Calculated properties

* gaseous Ir(dmae), name: (2-dimethylaminoethoxo)iridium: binary-encounter-Bethe (BEB) theory on G0W0 levels//ωB97X-D3(BJ) (remark: not checked against measurements) total electron-impact ionization cross section at 8 eV 1.36 Å², total electron-impact ionization cross section at 10 eV 3.23 Å², total electron-impact ionization cross section at 12 eV 5.14 Å², total electron-impact ionization cross section at 15 eV 8.05 Å², total electron-impact ionization cross section at 20 eV 13.2 Å², total electron-impact ionization cross section at 30 eV 20.3 Å²
* elementary step Ir(CH2CHCH2)3* → Ir(CH2CHCH2)2* + CH2CHCH2* on Ir(111) at an O precoverage of 7.4 nm⁻², in-plane cell area 1.61 nm²: harmonic transition-state theory on rev-vdW-DF2 (remark: this method missed its lab check on clean surfaces' barriers; any barrier to entering the layer is left out; may be too fast, as any rise to the separated fragments isn't counted) log10 of the reactive uptake coefficient at 300 °C, excluding site blocking by the layer 0.0
* titanium disilicide in Cmcm, #63, sulfur interstitial, energetically preferred site, S with 3 Si and 2 Ti neighbors: r2SCAN q_Bader(S) -1.82 e, V_Bader(S) 16.9 Å3
* wurtzite zinc monoxide, sulfur-on-oxygen substitution, charge +1, spin 1/2, about C1 symmetry, nucleus: Zn with 3 O at 1.93 to 1.94 Å and 1 S at 2.28 Å, 2.28 Å from the atom with the most spin, the higher in isotropic coupling's size of 2 such: HSE06 (remark: this charge is never the stable one; not fully relaxed; probably depends on the cell's size; sensitive to the k-mesh; the isotropic part lacks core polarization) principal component of A(⁶⁷Zn) with the smallest absolute value -17.5 MHz, zinc-67 hyperfine interaction along the principal axis of intermediate coupling strength -29.1 MHz, ⁶⁷Zn principal hyperfine coupling constant (largest in magnitude) -34.3 MHz
* non-crystalline In-Ga oxide of metal composition In:Ga = 1:1, In atom (bonded to 5 O at 2.06 to 2.29 Å), quenched structure 8, no defects: LAK on r2SCAN geometries (remark: such values missed their lab check, which had only other elements; a learned potential made the glass) ¹¹⁵In quadrupolar coupling constant C_Q -158 MHz
* bulk FeF3 in R-3c, etch reaction FeF3(s) + 2 CH4(g) → FeF(CH3)2(g) + 2 HF(g): r2SCAN+rVV10 overall reaction energy per removed atom 5.51 eV
* hydroxylated (101) face of α-cristobalite (SiO2) bearing 4.9 Q³ silanols per nm², etch step (*O)SiF3 + HCl(g) + H2O(g) → *OH + H2O(g) + SiClF3(g) (HCl breaking the last Si-O back bond, with H2O as the proton's relay; once the site has reacted with 2 HF), simulation cell of 1.63 nm²: HSE06-D3(BJ)//r2SCAN+rVV10 (remark: r2SCAN+rVV10 missed its lab check on barriers; a higher saddle may lie on the way; the saddle covers only a later part of the step; the saddle may be that of another motion) ΔE‡ measured from the separated reactants 0.03 eV
* TiAlN2 in I41/amd, #141, iodine trapped by the nitrogen vacancy: RPBE on rescaled r2SCAN geometries (remark: not checked against measurements; the small cell strains the interstitial, raising its energy; the small cell strains the trapped impurity, raising its energy) log₁₀ c_v for 50% I trapping at 100 °C (c_v in vacancies per host atom) -70.1, log₁₀ c_v for 50% I trapping at 400 °C (c_v in vacancies per host atom) -38.7, log₁₀ c_v for 50% I trapping at 800 °C (c_v in vacancies per host atom) -24.1
* non-crystalline In-Ga oxide of metal composition In:Ga = 1:5, Ga atom (bonded to 4 O; 3.39 Å from the defect) at an O vacancy holding one H (charge +1; as H on metal; the missing O was bonded to 1 In and 2 Ga; nearest metals Ga at 1.8 Å, In at 2.3 Å, Ga at 3.0 Å, Ga at 3.6 Å and Ga at 3.7 Å): HSE06 on r2SCAN geometries (remark: such values missed their lab check; a learned potential made the glass; includes a lasting rearrangement of the glass) ⁷¹Ga quadrupole coupling constant (C_Q) -19.0 MHz
* H interstitial near the o-Hf0.5Zr0.5O2(100)/a-Al2O3 interface, on the a-Al2O3 side, 3.6 Å from interface 1, bonds: 1 O at charge +1, 2 Al at charge -1: HSE06 (remark: one site in one model; a metastable level; this method missed its lab check; includes rebonding) optical (0 → -1) transition level above the o-Hf0.5Zr0.5O2 VBM 5.22 eV, Franck-Condon shift in the final state of the 0 → -1 charge transition 2.77 eV, optical (-1 → 0) transition level above the o-Hf0.5Zr0.5O2 VBM 0.46 eV, Franck-Condon shift in the final state of the -1 → 0 charge transition 1.99 eV, 1D configuration coordinate offset ΔQ, charge states 0/-1 5.8 amu^½ Å
* hydroxyl-covered β-Ga2O3(010) surface bearing 5.8 terminal and 5.8 bridging OH groups nm⁻², reaction OH* + EtOH → OEt* + H2O (surface group's replacement), A = 1.37 nm² per surface cell: r2SCAN+rVV10 ZPE contribution to the surface reaction barrier E_a, referenced to the adsorbed reactant -0.12 eV, zero-point energy correction to the transition-state energy relative to the separated reactants -0.05 eV, ZPE correction to the adsorption energy of the unreacted adsorbed state 0.07 eV, ΔZPE of reaction (separated reactants → separated products) -0.06 eV
* C_O-H complex near the a-Al2O3/a-InGaZn4O7 interface, z = 0.3 Å into amorphous Al2O3, with z = 0 at interface 1: r2SCAN (remark: one site in one model; a metastable level in HSE06; the passivant doesn't stay bonded at the defect; includes a wider rearrangement of the stack; an unsure charge correction; the same calculation in HSE06 missed its lab check) thermodynamic transition level ε(+6/+5) relative to the valence band maximum of amorphous InGaZn4O7 1.00 eV